compound  space group  theory  11 component of the elastic stiffness tensor in Voigt notation [GPa]  12 component of the elastic stiffness tensor in Voigt notation [GPa]  13 component of the elastic stiffness tensor in Voigt notation [GPa]  33 component of the elastic stiffness tensor in Voigt notation [GPa]  44 component of the elastic stiffness tensor in Voigt notation [GPa]  66 component of the elastic stiffness tensor in Voigt notation [GPa]
tetragonal La4Ag3Zn  No. 123  r2SCAN meta-GGA  73.0  43.9  43.8  71.0  24.6  27.0